OsSi (space group #221), unsupported nanowire of diameter 0.94 nm with its axis along [100], made, wire stoichiometry Os8Si8, 16 atoms in the 1D unit cell | PBEsol on rescaled r2SCAN geometries (remark: this method missed its lab check on elements' work functions) | electron work function 4.72 eV
atomic Zr adsorbed on the Al-terminated (110) surface of D0₂₃ ZrAl3, in-plane cell area 1.47 nm² | rev-vdW-DF2 | φ (coverage 0.7 nm⁻²) 3.79 eV | layer-averaged Bader charge of the adsorbates at a surface density of 0.7 nm⁻² 0.57 e | φ (coverage 9.5 nm⁻²) 3.95 eV | layer-averaged Bader charge of the adsorbates at a surface density of 9.5 nm⁻² 0.36 e | φ (coverage 10.9 nm⁻²) 3.91 eV | layer-averaged Bader charge of the adsorbates at a surface density of 10.9 nm⁻² 0.30 e
CuAl2 (space group #140), free-standing (101) slab, 1.12 nm thick,, 18 atomic layers thick, terminated on each side by Al 0.34 Å above the next Cu plane before relaxation, ordered top-side Cl adsorption at 4.3×10¹⁴ atoms/cm² | RPBE on rescaled r2SCAN geometries (remark: this method missed its lab check on elements' work functions) | electron work function W, mean of the top and bottom sides 4.62 eV
H/Ag(111) with 20.8 H atoms nm⁻² adsorbed on the originally clean surface, surface area of 0.86 nm² per cell | RPBE//r2SCAN+rVV10 (remark: a rebuilt layer, which a real surface needn't reach; r2SCAN+rVV10 missed its lab check on level shifts) | electronic work function 4.45 eV | ΔΦ relative to the unmodified surface 0.19 eV
Si–Co–Si-terminated CoSi2(111) dosed from the pristine state to 8.2 adsorbed Cl per nm², surface area of 1.10 nm² per cell | rev-vdW-DF2//r2SCAN+rVV10 | electronic work function 5.88 eV | ΔΦ relative to the unmodified surface 0.58 eV
Ni2Al3 (space group #164), free-standing (10-10) slab, 1.11 nm thick,, 10 atomic planes, top and bottom surfaces terminated by aluminum | RPBE on rescaled r2SCAN geometries (remark: this method missed its lab check on elements' work functions) | electron work function 3.92 eV
TaC (space group #225), unsupported nanowire of diameter 0.42 nm with its axis along [110], made, wire stoichiometry Ta2C2, 4 atoms in the 1D unit cell | RPBE on rescaled r2SCAN geometries (remark: this method missed its lab check on elements' work functions) | electron work function 4.09 eV
O/Rh(111) with 16.1 O atoms nm⁻² adsorbed on the originally clean surface, surface area of 0.75 nm² per cell | RPBE//r2SCAN+rVV10 (remark: r2SCAN+rVV10 missed its lab check on level shifts; r2SCAN+rVV10's magnetism here may be an artefact) | electronic work function 6.17 eV | ΔΦ relative to the unmodified surface 1.18 eV
NiSi (space group #62), free-standing (001) slab, 1.11 nm thick,, 16 atomic layers thick, terminated on each side by Si 0.59 Å above the next Ni plane before relaxation, ordered top-side O adsorption at 5.9×10¹⁴ atoms/cm² | PBEsol on rescaled r2SCAN geometries (remark: this method missed its lab check on elements' work functions) | electron work function W, mean of the top and bottom sides 4.96 eV
MoP (space group #187), free-standing (11-20) slab, 1.13 nm thick,, 7 atomic layers thick, top surface covered by an ordered fluorine overlayer at 5.6 atoms nm⁻² | RPBE on rescaled r2SCAN geometries (remark: this method missed its lab check on elements' work functions) | electron work function W, mean of the top and bottom sides 5.20 eV
clean ZrN(100) surface after uptake of 19.1 S atoms/nm², surface area of 0.84 nm² per cell | RPBE//r2SCAN+rVV10 (remark: a rebuilt layer, which a real surface needn't reach; the slab may be too thin) | electronic work function 5.91 eV | ΔΦ relative to the unmodified surface 3.78 eV
initially bare Ru(10-10), after adsorbing 6.5 S per nm², 0.92 nm² cell | RPBE//r2SCAN+rVV10 (remark: r2SCAN+rVV10 missed its lab check on level shifts; r2SCAN+rVV10's magnetism here may be an artefact) | electronic work function 4.87 eV | ΔΦ relative to the unmodified surface 0.31 eV
Ta2N (space group P-3m1), free-standing 0.47 nm thick (01-11) film, 6 atomic layers, both faces Ta-terminated and cut 0.18 Å above the next N layer | PBEsol on rescaled r2SCAN geometries (remark: this method missed its lab check on elements' work functions) | electron work function 3.82 eV
Pd2Si (space group #189), unsupported nanowire of diameter 0.96 nm with its axis along [2-1-10], made, wire stoichiometry Pd22Si11, 33 atoms in the 1D unit cell | DFT-r2SCAN (remark: this method missed its lab check on elements' work functions; partly reconstructed from the ideal cut) | electron work function 4.60 eV
F/Pd(111) with 7.6 F atoms nm⁻² adsorbed on the originally clean surface, surface area of 0.79 nm² per cell | rev-vdW-DF2//r2SCAN+rVV10 (remark: a rebuilt layer, which a real surface needn't reach; its electronic state is in doubt; r2SCAN+rVV10 missed its lab check on level shifts; r2SCAN+rVV10's magnetism here may be an artefact) | electronic work function 6.71 eV | ΔΦ relative to the unmodified surface 1.21 eV
Cu3Al (space group #59), free-standing (010) slab, 1.16 nm thick,, 9 atomic planes, both surfaces terminated by mixed Al-Cu layers, setting with b longer than a | DFT-r2SCAN (remark: this method missed its lab check on elements' work functions) | electron work function 4.30 eV